Computed values

CHGNet 0.3.0+D3(BJ) (machine-learned potential) run on AlCl3 (space group R-3), at 6 GPa finished: lowest optical-branch frequency at the BZ center (negative for an imaginary mode) = 119.1 cm^-1
DFT-r2SCAN run on CuTi5 (space group Cmmm) finished: lowest optical-branch frequency at the BZ center (negative for an imaginary mode) = -101.1 cm^-1
DFT-HSE06 run on IrHf (space group Pmma) finished: lowest optical-branch frequency at the BZ center (negative for an imaginary mode) = 55.61 cm^-1
DFT (LDA) run on SnSi3 (space group Pmmn), -2.25% biaxial strain in the (010) plane, other dimensions held finished: lowest optical-branch frequency at the BZ center (negative for an imaginary mode) = 66.43 cm^-1
PET-OMat-S (machine-learned potential) run on AuAgBa2Sb2 (space group P-6m2) finished: lowest optical-branch frequency at the BZ center (negative for an imaginary mode) = 43.40 cm^-1
DFT-PBEsol run on Sr3BAsO3 (space group P63/mmc) finished: lowest optical-branch frequency at the BZ center (negative for an imaginary mode) = 60.28 cm^-1, orientationally averaged electronic relative permittivity εr,∞ = 5.082, n∞ (orientational average) = 2.254, birefringence Δn (ne − no) = -0.094
rev-vdW-DF2 run on TeO2 (space group C2/c) finished: lowest optical-branch frequency at the BZ center (negative for an imaginary mode) = 103.2 cm^-1
PET-OMat-S (machine-learned potential) run on NiSbTe (space group Pmn21) finished: lowest optical-branch frequency at the BZ center (negative for an imaginary mode) = 72.65 cm^-1
PET-OMAD-S (machine-learned potential) run on Al3GaB2P6 (space group P3m1) finished: lowest optical-branch frequency at the BZ center (negative for an imaginary mode) = 60.17 cm^-1, κl,avg (300 K) = 22.01 W m-1 K-1, lattice contribution to the thermal conductivity normal to the c axis at 300 K = 25.11 W m-1 K-1, c-axis phonon thermal conductivity κph at T = 300 K = 15.80 W m-1 K-1, average lattice thermal conductivity of the isotopically pure crystal at 300 K = 22.32 W m-1 K-1
DFT-r2SCAN run on GaCoRe2 (space group F-43m) finished: lowest optical-branch frequency at the BZ center (negative for an imaginary mode) = 145.2 cm^-1
DFT (LDA) run on Zn2PtBaSi (space group I4mm) finished: lowest optical-branch frequency at the BZ center (negative for an imaginary mode) = 77.27 cm^-1
rVV10 run on BaGaAlSe4 (space group P4/nbm), -0.75% biaxial strain in the (001) plane finished: lowest optical-branch frequency at the BZ center (negative for an imaginary mode) = 29.18 cm^-1